Simulation summary

- Re3SnAs6 (R-3m): HSE06 calculated direct gap Eg^dir 0.91 eV, calculated energy gap including spin-orbit interaction 0.93 eV
- Li3(N3)Cl2 (C2/m): r2SCAN calculated direct gap Eg^dir 5.07 eV